Computed values

MnFeCoGa (Pmmm)
functional: r2SCAN
resistivity times mean free path along worst axis: 16.0 ×10⁻¹⁶ Ω m²
spin polarisation of current: 18 %

NaLaPd₂In₄ (Amm2)
functional: r2SCAN
resistivity times mean free path along worst axis: 24.9 ×10⁻¹⁶ Ω m²

La₂Pt₉Al (Cmmm)
functional: r2SCAN
resistivity times mean free path along worst axis: 20.6 ×10⁻¹⁶ Ω m²

Sc₆CoP₂ (P6̄2m)
functional: r2SCAN
resistivity times mean free path along worst axis: 59.1 ×10⁻¹⁶ Ω m²
spin polarisation of current: 40 %

Pd₁₂Sn₃Si (P4/mmm)
functional: r2SCAN
resistivity times mean free path along worst axis: 50.3 ×10⁻¹⁶ Ω m²

Ag₂Zn₃Al (C2/c)
functional: r2SCAN
resistivity times mean free path along worst axis: 12.7 ×10⁻¹⁶ Ω m²

CrNbN (P4/nmm)
functional: r2SCAN
resistivity times mean free path along worst axis: 348 ×10⁻¹⁶ Ω m²

La₂PtGe₆ (C2/m)
functional: r2SCAN
resistivity times mean free path along worst axis: 107 ×10⁻¹⁶ Ω m²

MoCrNiIr (Pmmm)
functional: r2SCAN
resistivity times mean free path along worst axis: 11.0 ×10⁻¹⁶ Ω m²
spin polarisation of current: -17 %

CeCoSi₂ (Cmcm)
functional: r2SCAN
resistivity times mean free path along worst axis: 55.1 ×10⁻¹⁶ Ω m²

CaCu5-type lanthanum pentanickel
functional: r2SCAN
resistivity times mean free path along worst axis: 14.4 ×10⁻¹⁶ Ω m²
spin polarisation of current: 7 %

Pt₅GeSi (P4/mmm)
functional: r2SCAN
resistivity times mean free path along worst axis: 44.5 ×10⁻¹⁶ Ω m²

Ca₆Au₅In (Cmmm)
functional: r2SCAN
resistivity times mean free path along worst axis: 16.1 ×10⁻¹⁶ Ω m²

BaMgPtAl (R3m)
functional: r2SCAN
resistivity times mean free path along worst axis: 191 ×10⁻¹⁶ Ω m²

Y₂ScMgC (P4/mmm)
functional: r2SCAN
resistivity times mean free path along worst axis: 32.1 ×10⁻¹⁶ Ω m²
spin polarisation of current: -16 %

Zr₂CrZn (P4/mmm)
functional: r2SCAN
resistivity times mean free path along worst axis: 28.4 ×10⁻¹⁶ Ω m²
spin polarisation of current: -38 %

BaCuMnS₃ (Cmcm)
functional: r2SCAN
resistivity times mean free path along worst axis: 61.9 ×10⁻¹⁶ Ω m²
spin polarisation of current: 99 %

La₃Ni₂Al₂ (Pbcm)
functional: r2SCAN
resistivity times mean free path along worst axis: 36.5 ×10⁻¹⁶ Ω m²

La₅Sn₄ (C2/m)
functional: r2SCAN
resistivity times mean free path along worst axis: 81.5 ×10⁻¹⁶ Ω m²
spin polarisation of current: 5 %

Ni₄AlAs₃ (P6̄m2)
functional: r2SCAN
resistivity times mean free path along worst axis: 20.7 ×10⁻¹⁶ Ω m²

Y₄Pt₅Zn (C2/m)
functional: r2SCAN
resistivity times mean free path along worst axis: 31.2 ×10⁻¹⁶ Ω m²

Mg₄HfIn₇ (P3̄m1)
functional: r2SCAN
resistivity times mean free path along worst axis: 28.9 ×10⁻¹⁶ Ω m²

RaYbAgS₃ (C2/m)
functional: r2SCAN
resistivity times mean free path along worst axis: 116 ×10⁻¹⁶ Ω m²
spin polarisation of current: -62 %

Zr₁₃Rh₂ (P1̄)
functional: r2SCAN
resistivity times mean free path along worst axis: 24.6 ×10⁻¹⁶ Ω m²

SrAg₂AuIn (Imm2)
functional: r2SCAN
resistivity times mean free path along worst axis: 20.5 ×10⁻¹⁶ Ω m²

AgCu₂TeSe₄ (I4̄2m)
functional: r2SCAN+rVV10
resistivity times mean free path along worst axis: 33.1 ×10⁻¹⁶ Ω m²

W2Ir5Pd (Amm2)
functional: r2SCAN
resistivity times mean free path along worst axis: 15.9 ×10⁻¹⁶ Ω m²

Ba₄Pd₂Ag₅ (P2/m)
functional: r2SCAN
resistivity times mean free path along worst axis: 37.1 ×10⁻¹⁶ Ω m²

Zr₂AgAl₂ (P4/mbm)
functional: r2SCAN
resistivity times mean free path along worst axis: 44.3 ×10⁻¹⁶ Ω m²

NiPd₃Cu₁₂ (P4/mmm)
functional: r2SCAN
resistivity times mean free path along worst axis: 8.76 ×10⁻¹⁶ Ω m²

V₂Ir₅Pd (Amm2)
functional: r2SCAN
resistivity times mean free path along worst axis: 15.9 ×10⁻¹⁶ Ω m²

Zr2Ru5SnSi2 (P4/mbm)
functional: r2SCAN
resistivity times mean free path along worst axis: 179 ×10⁻¹⁶ Ω m²